We ran DFT-PBEsol on PbHg3Se4 [I-42m] and found that its harmonic mean of the directional hole effective masses is 0.855 m0, its shear modulus (VRH average) is 4.63 GPa, its Hill-averaged Young's modulus is 13.44 GPa, its C11 is 52.40 GPa, its C12 is 43.26 GPa and its C13 is 42.06 GPa.

When P replacing O (4-fold site) in K2Al2O3F2 [C2/m] (sublattice concentration 1/12) is calculated with DFT-PBEsol, the substitutional energy is 6.53 eV.

We ran DFT (LDA) on the (10-10) surface of Zn3SeTe2 [P6_3mc] (7.2 Å thick) and found that its valence band maximum below the vacuum level is 5.43 eV.

We ran DFT-PBEsol on the (010) surface of Mn2TiSe4 [Cm] (5.2 Å thick) and found that its E_vac − E_F is 5.24 eV.

We ran DFT-r2SCAN on Mg3Pd5AuZn3 [Imm2] and found that its DOS within ~0.4 eV of E_F is 0.272 states/eV per atom, its shear modulus (VRH average) is 50.99 GPa, its Hill-averaged Young's modulus is 135.0 GPa, its maximum zone-centre vibrational frequency of the computational cell is 284.7 cm^-1, its VRH Poisson's ratio is 0.324 and its polycrystalline longitudinal sound velocity is 4.603 km s⁻¹.

We ran SevenNet-l3i5 (machine-learned potential) on Mo2Co3Si4 [Imm2] and found that its lowest optical-branch frequency at the BZ center (negative for an imaginary mode) is 111.5 cm^-1.

When Zr12Mn2CuAu [Cmmm] is calculated with PET-OMat-S (machine-learned potential), the polycrystalline shear wave velocity is 2.238 km s⁻¹ and the Debye temperature from elastic constants is 274.0 K.

When the neutral O vacancy (site 1 of 4) in RbLiCd3O4 [Cm] (pure-element reservoirs, 27-atom supercell) is calculated with DFT-PBEsol, the ΔE_f is 2.84 eV.